Computed values

Crystal	Symmetry	System	Method	Remark	Result
tetragonal Pd$_9$Au$_2$Bi	P4/mmm, #123	197Au Mössbauer spectrum	DFT-r2SCAN	-	nuclear quadrupole splitting of Au 0.09 mm/s; V$_{zz}$(Au) 0.87 ×10²¹ V/m²; electric field gradient asymmetry η at the gold nucleus 0.00
triclinic CoAuZn6	P-1	-	DFT-r2SCAN	-	cell volume per atom 14.2 Å3/atom
Cu2AgAu2Al2	C2/m	-	DFT-r2SCAN	-	electric field gradient asymmetry η at the silver nucleus 0.14
monoclinic K$_3$BiF$_7$	Cm, #8	-	DFT-r2SCAN	-	conduction-band density-of-states effective mass 10 mₑ; 300 K effective density of conduction-band states N$_C$ 8.5e+20 per cm³; hole effective mass 19 mₑ; m$_{dh}$* 17 mₑ; effective density of states at the valence band edge at 300 K 1.7e+21 per cm³; splitting between the top valence band and the next same-spin band 1.48 eV
tetragonal Cu$_2$InGaSe$_4$	I-42m, #121	hole carriers	HSE06 + spin-orbit coupling	-	peak thermoelectric power factor per relaxation time at 300 K for a thermopower magnitude of 100 μV/K or more 7.4 ×10¹⁰ W/(m K² s)
monoclinic Zn$_2$Si$_2$AsP$_3$	C2, #5	-	DFT-r2SCAN	-	polaron effective mass m$_p$* (holes) 0.38 mₑ
amorphous SnO$_2$	-	Cl$_{i}$ center, mean across sites	DFT-HSE06	this method missed its lab check; a learned potential made the glass	vertical transition level (0 → +1) relative to the valence band maximum 0.04 eV
trigonal Rb$_3$LiCu$_2$Br$_8$	P-3m1, #164	-	DFT-HSE06	-	computed bandgap energy 0.95 eV
monoclinic Y$_2$IrO$_6$	P2$_1$/c, #14	-	DFT-r2SCAN	-	slowest magnon speed 1.3 km/s
triclinic CsPt(SO$_4$)$_2$	P-1, #2	-	DFT-r2SCAN	-	1D u$_{rms}$(Cs) at 0 K 0.048 Å; 1D u$_{rms}$(Pt) at 0 K 0.035 Å; 1D u$_{rms}$(S) at 0 K 0.047 Å; 1D u$_{rms}$(O) at 0 K 0.066 Å
Fe2TiSb	Fm-3m	-	r²SCAN + spin-orbit coupling	-	orbital moment μ$_L$ of Fe for spins parallel to the c axis 0.037 μB; μ$_{orb}$ of Fe (spins ∥ a) 0.041 μB
cubic Zn$_4$B$_6$O$_{12}$S	I-43m, #217	600 K	DFT-r2SCAN	-	phonon thermal conductivity (κ$_{ph}$) 12 W/m·K; lattice contribution to the thermal conductivity with 100 nm grains 5.8 W/m·K; lattice thermal diffusivity α$_L$ 3.4 mm²/s
triclinic KMn(PO$_4$)$_2$	P-1, #2	-	r²SCAN + spin-orbit coupling	-	magnetocrystalline anisotropy constant 0.024 MJ/m³; magneto-crystalline anisotropy energy E$_{MCA}$ 0.023 meV per magnetic atom
IrAgZn2	P4/mmm	193Ir Mössbauer spectrum	DFT-r2SCAN	-	nuclear quadrupole splitting of Ir 2.76 mm/s; V$_{zz}$(Ir) 17.9 ×10²¹ V/m²; electric field gradient asymmetry η at the iridium nucleus 0.00
tetragonal La$_2$Pd$_4$GaSb$_3$	P-4m2, #115	-	DFT-r2SCAN	-	shear modulus of elasticity 27.2 GPa; Young modulus 74.9 GPa; universal anisotropy factor A$_U$ 0.31
tetragonal Ti$_2$Mn	I4/mmm, #139	-	DFT-r2SCAN	-	mean spins by Hirshfeld partitioning (Mn) 0.52 μB